Computed values

1. Ti (space group P63/mmc), palladium in an interstitial position: r2SCAN meta-GGA (remark: not checked against measurements) heat of solution of Pd from bulk palladium 1.20 eV
2. monoclinic ZrO2 (space group P21/c), fluorine in an interstitial position complexed with zirconium-site niobium, charge +1, spin 1/2, about C1 symmetry, nucleus: Zr with 7 O at 2.05 to 2.28 Å, 3.03 Å from the atom with the most spin: r2SCAN on HSE06 geometries (remark: a lower, rearranged state exists; the isotropic part lacks core polarization; in a test radical the isotropic part was over 25% off the all-electron value) ⁹¹Zr dipolar hyperfine term T (A∥ = a_iso + 2T) 0.18 MHz
3. Ba-site co-substituted BaTiO3 perovskite (1 La + 1 Li, 8-f.u. cell), stress-free P4mm structure, most stable ordering found, pseudocubic frame with a ≤ b ≤ c: r2SCAN+rVV10 (remark: not checked against measurements; the cell is polar, so this may be a frozen ferroelectric's response; includes local shifts around the defects) ionic polarization calculated from formal charges 27.9 μC/cm²
4. NiSi2 (space group Fm-3m), Al on Si's site near Si on Ni's site: PBEsol + defect scattering theory (remark: not checked against measurements; the real crystal may never be dilute in its defects) residual resistivity increase per at.% of defects, dilute limit 16.0 μΩ cm per at.%